First-principles data

fluorinated m-HfO2(-111) slab with 18.3 F atoms per nm² of surface, surface Hf atom (bonded to 4 F and O, and to 2 N of the adsorbate; 0.3 Å above the adsorbate-free surface's top heavy atom) beside intact adsorbed Sn(NMe2)4, θ = 0.76 nm⁻²; r2SCAN on r2SCAN+rVV10 geometries (remark: the surface is metastable, as it has a lower form; a bond of the surface opens); ground-state q_Bader(Hf): 2.68 e